HSE06-D3(BJ)//r2SCAN+rVV10 predicts that the etch step (*O)3Si(CH3) + H2O(g) → (*O)3Si(OH) + CH4(g) (H2O replacing CH3) on a-SiO₂ (4.1 Si-CH₃/nm²) (at the Si that starts bonded to O at 1.61, O at 1.64, O at 1.66 and C at 1.84 Å, whose 1.84 Å bond breaks, 1.45 nm² cell) (remark: not checked against measurements; one patch of a glass that a learned potential made; one site of one small amorphous model) has an adsorption energy before reaction (negative if bound) of -0.37 eV. rev-vdW-DF2//r2SCAN+rVV10 predicts that the etch step (*Si)2(*SiH)Si(OH) + H2O(g) → (*Si)2Si(OH)2 + *SiH2 (H2O breaking the Si-Si dimer bond) on silicon (100)-(2×1) whose dimers each hold one OH and one hydrogen, with all OH on the same side of the row (1.18 nm² cell) (remark: not checked against measurements) has an adsorption energy before reaction (negative if bound) of -0.62 eV and a reaction energy (from the separated reactants to the product) of -0.89 eV. ωB97M-V//r2SCAN+rVV10 predicts that the etch step (*Si)2(*SiH)GeH + HCl(g) → (*Si)2GeHCl + *SiH2 (HCl breaking the Ge-Si dimer bond) on Si₀.₅Ge₀.₅(100)-(2×1), with one H on each dimer atom (at a site where one Ge atom starts bonded to H at 1.54, Si at 2.40, Si at 2.41, Si at 2.44 Å, 1.22 nm² cell) (remark: not checked against measurements; one random arrangement of the alloy) has an adsorption energy before reaction (negative if bound) of -0.16 eV and a reaction energy (from the separated reactants to the product) of -0.68 eV.